First-principles data

- amorphous oxide of In and Ga in the atomic ratio 1:5, O atom (bonded to 3 Ga; 2.76 Å from the defect) at an O vacancy with two H 4.2 and 7.2 Å away (charge +2; as one H on metal and a hydroxyl; the missing O was bonded to 3 Ga; the metals nearest to the vacant site are Ga at 1.9 Å, Ga at 2.2 Å, Ga at 2.3 Å, Ga at 3.0 Å and Ga at 3.0 Å): DFT-r2SCAN (remark: such values missed their lab check; a learned potential made the glass) ¹⁷O quadrupolar coupling constant C_Q 5.78 MHz, η (EFG) 0.40
- amorphous oxide of Ga and Zn in the atomic ratio 5:1, O atom (bonded to 2 Ga and 2 Zn; 3.61 Å from the defect) at an O vacancy (charge +2; the missing O was bonded to 3 Ga; nearest metals Ga at 2.0 Å, Ga at 2.2 Å, Ga at 2.2 Å, Ga at 3.1 Å and Ga at 3.6 Å): DFT-r2SCAN (remark: such values missed their lab check; a learned potential made the glass) ¹⁷O quadrupolar coupling constant C_Q -2.65 MHz, η (EFG) 0.56
- amorphous multicomponent oxide with In, Ga and Zn cations in a mole ratio of 4:1:1, O atom (bonded to 3 In and 1 Zn; 2.70 Å from the defect) at two interstitial H from a split H2 (charge 0; as one H on metal and a hydroxyl; the metals nearest to either H are In at 1.8 Å, In at 2.6 Å, In at 2.6 Å, In at 2.6 Å and In at 2.7 Å): DFT-r2SCAN (remark: such values missed their lab check; a learned potential made the glass) ¹⁷O quadrupolar coupling constant C_Q -3.31 MHz, η (EFG) 0.46
- amorphous multicomponent oxide with In, Ga and Zn cations in a mole ratio of 2:1:3, O atom (bonded to 4 Zn at 1.96 to 2.02 Å), undefected host, quenched structure no. 4: LAK on r²SCAN geometries (remark: such values missed their lab check; a learned potential made the glass) ¹⁷O quadrupolar coupling constant C_Q -2.49 MHz